DFT results

| crystal | space group | system | method | remark | result |
|---|---|---|---|---|---|
| amorphous In-Zn mixed oxide with a molar In-to-Zn ratio of 2:1 | - | O atom (bonded to 3 In; 2.13 Å from the defect) at an O vacancy holding one H (charge -1; as H on metal; the missing O was bonded to 4 In; nearest metals In at 2.0 Å, In at 2.2 Å, In at 2.3 Å, In at 2.6 Å and Zn at 3.5 Å) | r²SCAN | such values missed their lab check; a learned potential made the glass; it may ionize in a larger cell; metals trap two of the electrons, and in HSE06 such forms are almost never as stable as charge +1 | quadrupole coupling C_Q of ¹⁷O 4.60 MHz; field-gradient asymmetry η 0.49 |
| wet-etch reaction in which liquid water breaks the Si-Si bond of silicon modeled as a SiH(SiH₃)₂-SiH₃ cluster | - | in neat water with 6 additional explicit waters, associative route | ωB97M-V/SMD//B3LYP-D4 | this method missed its lab check | Gibbs energy barrier at 25 °C (largest rise from the reactants or any minimum reached first) 140.2 kJ/mol; log10 of the Eyring rate per bond in s⁻¹ (25 °C, in pure water) -11.8 |
| alpha-Ge | - | In_{Ge}-In_{Ge}, overall spin moment 0 μB when the defect charge is 0, 1 μB when it is -1 | DD-r²SCAN | the pair isn't bound at some charges | mass-weighted displacement ΔQ between the charge states (0/-1) 2.02 amu^½ Å; largest displacement of an atom between the charge states (0/-1) 0.09 Å |
| wurtzite GaN | - | F_{N}-As_{N}, charge +1, spin 1/2, about C1 symmetry, nucleus: F with 3 Ga at 1.99 to 2.29 Å, part of the defect, 2.54 Å from the atom with the most spin | HSE | this charge is never the stable one | net spin on the atom (in its Voronoi cell) 0.100 electrons; net s spin on the atom (in its PAW sphere) 0.010 electrons; net p spin on the atom (in its PAW sphere) 0.041 electrons |
| amorphous Ga-Zn oxide (Ga:Zn = 1:1) | - | Zn atom (with a share of the trapped electrons; neighbours O at 1.94, 1.94 and 2.03 Å; nearest metal Ga at 2.36 Å; 5.75 Å from the defect) at interstitial H (charge -1; as a hydroxyl; nearest metals Ga at 2.4 Å, Zn at 2.5 Å, Zn at 2.5 Å, Ga at 2.8 Å and Ga at 3.0 Å) | r²SCAN | such values missed their lab check; a learned potential made the glass; metals trap two of the electrons | quadrupole coupling C_Q of ⁶⁷Zn 15.9 MHz; field-gradient asymmetry η 0.51 |
| amorphous In-Ga mixed oxide with a molar In-to-Ga ratio of 1:1 | - | O atom (bonded to 2 In and 1 Ga; to 2 In and 2 Ga without the defect; 1.82 Å from the defect) at an O vacancy with one H 3.0 Å away (charge +1; as H on metal; the missing O was bonded to 2 In and 2 Ga; the metals nearest to the vacant site are In at 2.2 Å, Ga at 2.4 Å, Ga at 2.4 Å, In at 2.8 Å and Ga at 3.4 Å) | r²SCAN | not checked against measurements; a learned potential made the glass; without the cell's charged background, about 0.2 eV higher per unit of positive charge; with the core hole its sign may differ | initial-state O 1s binding-energy shift (relative to its element's mean in the defect-free film) 0.52 eV; initial-state O 1s binding-energy shift (relative to the same atom without the defect) -0.04 eV |
| diamond(111), with one H on each top C atom, after adsorbing 6.8 HF per nm² | - | reaction HF(g) → HF(surface, split or whole), 0.88 nm^2 surface supercell | rev-vdW-DF2//r²SCAN+rVV10 | r2SCAN+rVV10 missed its lab check on metals; a rebuilt layer, which a real surface needn't reach | mean reaction energy (from zero up to this coverage) 0.08 eV; mean reaction energy (from 4.6 per nm² up to this coverage) -0.46 eV |
| hydroxylated (111) surface of bixbyite-type In₂O₃ with a bridging OH coverage of 3.4 nm⁻² | - | C atom (in C4H10Ga; bonded to 3 H and C; one of 2 alike) of the adsorbed product of the step O-H* + GaEt3 → O-GaEt2* + C2H6, coverage 0.56 × 10¹⁴ cm⁻² | r²SCAN ΔSCF on r²SCAN+rVV10 geometries | not checked against measurements; the product may have lower forms | core-level C 1s binding-energy shift (relative to C bonded to 3 H and C in gaseous GaEt3) -1.54 eV; initial-state part of the C 1s shift (relative to C bonded to 3 H and C in gaseous GaEt3) -0.45 eV; final-state (screening) part of the C 1s shift (relative to C bonded to 3 H and C in gaseous GaEt3) -1.09 eV |
| Au | Fm3̄m, No. 225 | solute Sb atoms | r²SCAN | this method missed its lab check on differences between solutes | equilibrium activation energy of diffusion by vacancies, from its most stable site 0.77 eV |
| Al(N(CH3)2)Cl adsorbed on Al-terminated D023-ZrAl3(110) | - | - | rev-vdW-DF2 | - | shortest bond from adsorbate Al to surface Zr 2.75 Å; shortest bond from adsorbate Al to surface Al 2.81 Å; shortest bond from adsorbate N to surface Al 2.02 Å; Al-N bond length within the adsorbate 1.96 Å; C-N bond length within the adsorbate 1.48 Å; Al-Cl bond length within the adsorbate 2.16 Å |
| sinoite (Si₂N₂O) | - | vanadium at the Si position, charge -2, spin 3/2, about C1 symmetry, nucleus: Si with 1 O at 1.65 Å and 3 N at 1.65 to 1.76 Å, 2.99 Å from the atom with the most spin | DD-PBE0 on HSE06 geometries | - | net spin on the atom (in its Voronoi cell) 0.018 electrons |
| polar orthorhombic (Pca21) ZrO2 with Sn on 6.25% of the cation sites | - | (111) film at +2% biaxial strain, one quasi-random Zr30Sn2O64 cell, uniform polarization reversal through the tetragonal structure | r²SCAN | not checked against measurements | switching barrier 31.4 meV per formula unit; energy of the reversed state relative to the start, with the dopants left in place 8.0 meV per formula unit; spontaneous polarization (half the charge switched along c) 40.7 μC/cm² |